Calculated properties

Cd3Zn2Se3Te2 [Cm], -0.75% uniaxial strain along [100] by DFT-HSE06 => computed smallest valence-to-conduction band gap at the same k-point 1.360 eV
Ag<sub>3</sub>CuSe<sub>2</sub> [Ibam, No. 72] by DFT-HSE06 => computed smallest valence-to-conduction band gap at the same k-point 1.514 eV
C9H8INO2S [P-1], at 1.5 GPa by HLE16 => computed smallest valence-to-conduction band gap at the same k-point 2.978 eV
orthorhombic Sb<sub>2</sub>Se<sub>3</sub> [Pnma, No. 62], [001]–[010] shear strain: +4.5% by r2SCAN+D4 => computed smallest valence-to-conduction band gap at the same k-point 1.168 eV; vs measured: unstrained Sb2Se3 (Pnma): smallest direct gap = 1.22 eV
ordered Zn<sub>0.5</sub>Hg<sub>0.5</sub>S<sub>0.5</sub>Se<sub>0.5</sub> [P3m1, No. 156] by HSEsol => computed smallest valence-to-conduction band gap at the same k-point 1.190 eV
Ag3AsS4 [Pmn21] by DFT-HSE06 => computed smallest valence-to-conduction band gap at the same k-point 1.717 eV
RaPbCl6 [R-3], on the lattice of RaSnCl6 by DFT-r2SCAN => computed smallest valence-to-conduction band gap at the same k-point 1.830 eV
Pb<sub>3</sub>SnTi<sub>2</sub>O<sub>9</sub> [Pm, No. 6] by DFT-HSE06 => computed smallest valence-to-conduction band gap at the same k-point 3.482 eV
TiZr3S6Se2 [R-3m] by DFT-r2SCAN => computed smallest valence-to-conduction band gap at the same k-point 0.162 eV
In<sub>4</sub>Al<sub>3</sub>Sb<sub>7</sub> [R3m, No. 160], (0001)-plane biaxial strain: -1.5% by DFT-HSE06 => computed smallest valence-to-conduction band gap at the same k-point 0.915 eV, strain energy 4.998 meV per atom, avg. in-plane stress (+ = tension) -1.677 GPa
monoclinic CaGe<sub>2</sub>O<sub>5</sub>, (100)-plane biaxial strain: +2.4% by DFT-r2SCAN => computed smallest valence-to-conduction band gap at the same k-point 2.876 eV
LiVRhTl [F-43m, No. 216], at the lattice parameters of LiTaRhTl by DFT-HSE06 => computed smallest valence-to-conduction band gap at the same k-point 0.895 eV
Na<sub>3</sub>PSe<sub>4</sub> [Pmn2<sub>1</sub>, No. 31] by DFT-PBEsol => computed smallest valence-to-conduction band gap at the same k-point 1.838 eV
Ga6P2AsSb3 [P3m1], on the lattice of Al6P2AsSb3 by r2SCAN0 (remark: doubtful) => computed smallest valence-to-conduction band gap at the same k-point 0.588 eV
α-CF<sub>4</sub>, P = 4 GPa by SOGGA => computed smallest valence-to-conduction band gap at the same k-point 9.984 eV
CaPbTe<sub>2</sub> [P4/mmm, No. 123] by GW (G₀W₀@PBEsol) => computed smallest valence-to-conduction band gap at the same k-point 1.396 eV